Simulation summary

When Sr2Cu3O5 [Immm] is calculated with GGA-PBEsol, the density of states N(E) averaged over approximately EF ± 0.4 eV is 0.488 states/eV per atom. We ran r²SCAN+SOC on Xe_{i}[0] in BaIrP [P213] (48-atom cell) and found that its density of states N(E) averaged over approximately EF ± 0.4 eV is 0.295 states/eV per atom. We ran MS1 on CdO [Fm-3m] and found that its density of states N(E) averaged over approximately EF ± 0.4 eV is 0.257 states/eV per atom. We ran r²SCAN+SOC on V7Pt [I4/mmm] and found that its density of states N(E) averaged over approximately EF ± 0.4 eV is 0.860 states/eV per atom. We ran LDA on Sc2SnSe [R-3m] and found that its density of states N(E) averaged over approximately EF ± 0.4 eV is 0.678 states/eV per atom. We ran r²SCAN on Sn substituting for Bi in InBi [P4/nmm] (1 in 16) (remark: doubtful: it relaxed to a cell whose proportions differ from the given one's by over 8%) and found that its density of states N(E) averaged over approximately EF ± 0.4 eV is 0.325 states/eV per atom. We ran r²SCAN+SOC on Zr substituting for La (next to 4 Ag, 6 La and 4 Mg) in Mg2La3Ag [C2/m] (1 in 12) and found that its density of states N(E) averaged over approximately EF ± 0.4 eV is 0.997 states/eV per atom. We ran rVV10 on TaNb2WS8 [Imm2] and found that its density of states N(E) averaged over approximately EF ± 0.4 eV is 0.584 states/eV per atom. When Ir8Si3Ge [Pm] is calculated with HSEsol+SOC, the density of states N(E) averaged over approximately EF ± 0.4 eV is 0.361 states/eV per atom. When Al_{In} (site 3 of 3) in In3Ga3P2Sb4 [Cm] (1 in 9) is calculated with r²SCAN, the density of states N(E) averaged over approximately EF ± 0.4 eV is 0.076 states/eV per atom. We ran r²SCAN+SOC on Sc_{Nb}[0] in Ba3ScNb2O9 [P-3m1] (45-atom cell) (remark: doubtful: the average over energy may be far from the value at the Fermi level itself, and can even change the other way) and found that its density of states N(E) averaged over approximately EF ± 0.4 eV is 0.151 states/eV per atom. We ran MS-B86bl on v_{Pd}[0] (11-fold site) in ScPd5S [P4/mmm] (28-atom cell) and found that its density of states N(E) averaged over approximately EF ± 0.4 eV is 0.410 states/eV per atom. When Ti_{Sc} (site 2 of 3) in Sc5Si6 [P2/m] (1 in 20) is calculated with LDA, the density of states N(E) averaged over approximately EF ± 0.4 eV is 0.461 states/eV per atom. When As_{Ge} in Mg3PdAl3Ge2 [P-62m] (16.7% As) is calculated with GGA-PBEsol, the density of states N(E) averaged over approximately EF ± 0.4 eV is 0.211 states/eV per atom. We ran r²SCAN+rVV10 on Ni substituting for Ag (site 7 of 8) in AuAg8In3 [P3m1] (1 in 32) and found that its density of states N(E) averaged over approximately EF ± 0.4 eV is 0.282 states/eV per atom. We ran r²SCAN+D3(BJ) on Ca2CuO3 [Immm] and found that its density of states N(E) averaged over approximately EF ± 0.4 eV is 0.122 states/eV per atom. We ran r²SCAN on Zn_{Cu} (site 1 of 3) in Au3Cu5 [Cmmm] (1 in 20) and found that its density of states N(E) averaged over approximately EF ± 0.4 eV is 0.269 states/eV per atom. When Cd_{Cu} in CoAu2CuSn4 [P2/m] (1 in 4) is calculated with GGA-PBEsol, the density of states N(E) averaged over approximately EF ± 0.4 eV is 0.503 states/eV per atom. When LaSc3Zn4 [P4/mmm] is calculated with MS-PBEl, the density of states N(E) averaged over approximately EF ± 0.4 eV is 0.859 states/eV per atom. When Sc2TiNbGe2 [P-4m2] is calculated with GGA-PBEsol, the density of states N(E) averaged over approximately EF ± 0.4 eV is 0.781 states/eV per atom. We ran HSE on CoCuSn2 [P-6m2] and found that its density of states N(E) averaged over approximately EF ± 0.4 eV is 0.442 states/eV per atom. When Sb_{V} in bcc V (1 in 32) is calculated with optB88-vdW, the density of states N(E) averaged over approximately EF ± 0.4 eV is 1.508 states/eV per atom. When v_{Pt}[0] in La2PtZn3Ga4 [P-4m2] (40-atom cell) is calculated with r²SCAN, the density of states N(E) averaged over approximately EF ± 0.4 eV is 0.413 states/eV per atom. We ran BEEF-vdW on W_{V} (site 2 of 4) in V3S5 [P-1] (1 in 12) and found that its density of states N(E) averaged over approximately EF ± 0.4 eV is 0.547 states/eV per atom, its degree of spin polarisation around EF is 11.63 %, its net spin magnetisation per cell is 5.989 μB and its maximum spin magnetic moment on a single atom is 1.554 μB. We ran HSE on a sheet of ScGeTe3 and found that its density of states N(E) averaged over approximately EF ± 0.4 eV is 0.305 states/eV per atom. We ran AM05 on WAl12 [Im-3] and found that its density of states N(E) averaged over approximately EF ± 0.4 eV is 0.334 states/eV per atom. We ran GAM on LaPd2Ge [Pnma] and found that its density of states N(E) averaged over approximately EF ± 0.4 eV is 0.506 states/eV per atom. When Pd6CdGa [P-6m2] is calculated with r²SCAN-L, the density of states N(E) averaged over approximately EF ± 0.4 eV is 0.900 states/eV per atom. When v_{Ru}[0] in Ta2NbRu [Fm-3m] (32-atom cell) is calculated with LDA (VWN), the density of states N(E) averaged over approximately EF ± 0.4 eV is 0.787 states/eV per atom. When Se substituting for Te (5-fold site) in a sheet of InSbTe2 (1 in 16) is calculated with WC, the density of states N(E) averaged over approximately EF ± 0.4 eV is 0.297 states/eV per atom. We ran GGA-PBEsol on Hf5ZrV2N8 [P4mm] and found that its density of states N(E) averaged over approximately EF ± 0.4 eV is 0.489 states/eV per atom. When v_{Mg}[0] in BaMgAuZn [R3m] (32-atom cell) is calculated with r²SCAN, the density of states N(E) averaged over approximately EF ± 0.4 eV is 0.571 states/eV per atom.